I41/amd Sn(100) on F-43m TbNiSb(110)
functional: r²SCAN+rVV10
shortest distance across: 2.59 Å
interface dipole: 0.37 eV

hexagonal CdS (11-20) deposited on tetragonal CuInS2 (101)
functional: r²SCAN+rVV10
remark: this method missed its lab check
valence offset (film less substrate): -1.23 eV
conduction offset (film less substrate): 0.02 eV
observed: the interface of CdS with CuInS2 (chalcopyrite): valence band offset 0.6 eV (in size, XPS)

I4/mmm MoSi2(001) on Fm-3m LaTe(100)
functional: r²SCAN+rVV10
work of separation: 2.08 J/m²
shortest distance across: 3.19 Å
contact potential: 1.76 eV

rhombohedral LiPb (01-12)/rhombohedral RbLaS2 (10-14)
functional: r²SCAN+rVV10
remark: this method failed a lab check: work of separation
work of separation: 0.51 J/m²

Fd-3m LaRu2(111) on R-3c TeO3(01-12)
functional: r²SCAN+rVV10
shortest distance across: 2.10 Å
interface dipole: -5.04 eV

monoclinic HfTe3 (001)/hexagonal Ta3AlC2 (0001)
functional: r²SCAN+rVV10
work of separation: 2.11 J/m²
shortest distance across: 2.75 Å
contact potential: -0.27 eV

Mo2B (101) (CuAl2 type) covered by Bi (0001)
functional: r²SCAN+rVV10
work of separation: 2.13 J/m²
contact angle: 0 degrees
spacing: 1.68 Å

monolayer HfSe2/WSi2 (110)
functional: r²SCAN+rVV10 with HSE06 band edges
remark: this method failed a lab check: a barrier's change between two contacts, against spectra
electron barrier: 0.235 eV
hole barrier: 0.901 eV

F-43m ScPtSb(110) on Fd-3m Si(110)
functional: r²SCAN+rVV10
work of separation: 2.13 J/m²
shortest distance across: 2.38 Å
interface dipole: -0.88 eV

P63/mmc K3P(0001) on Pnma SrIn2O4(100)
functional: r²SCAN+rVV10
work of separation: 1.49 J/m²
shortest distance across: 2.51 Å
interface dipole: -2.74 eV

orthorhombic Ni2Si (001)/α-Bi2Ti4O11 (100)
functional: r²SCAN+rVV10
shortest distance across: 1.62 Å
interface dipole: 1.23 eV

tetragonal PtS (100) deposited on hexagonal CaAgAs (0001)
functional: r²SCAN+rVV10 with HSE06 band edges
valence offset (film less substrate): -0.96 eV

rhombohedral Bi2GeTe4 (0001)/tetragonal BaO2 (001)
functional: r²SCAN+rVV10
work of separation: 0.34 J/m²
shortest distance across: 3.38 Å
interface dipole: 0.24 eV

trirutile MgSb2O6 (100)/cubic BP (110)
functional: r²SCAN+rVV10
work of separation: 3.74 J/m²
shortest distance across: 1.45 Å
interface dipole: 0.46 eV

In0.0625Al0.25Ga0.6875N/In0.125Al0.75Ga0.125N on AlN(0001)
functional: HSE06+SOC
remark: this method failed a lab check: barrier for holes
hole barrier from the first layer into the second: 0.202 eV

Sn in place of Si at the interface of NiSi2(111) on Si(111), type B, 1.95×10¹⁴ per cm²
functional: r2SCAN
remark: an idealized interface; this method failed its lab check
energy relative to the main interface site (in place of Si, in the interior of Si): 0.26 eV
energy relative to the main interface site (in place of Si, in the sixth atomic layer of Si): 0.26 eV
energy relative to the main interface site (in place of Si, in the third atomic layer of Si): 0.24 eV
energy relative to the main interface site (in place of Si, in the second atomic layer of Si): 0.23 eV
energy relative to the main interface site (in place of Si, in the first atomic layer of Si): 0.22 eV
energy relative to the main interface site (in place of Si, in the first atomic layer of NiSi2): 0.00 eV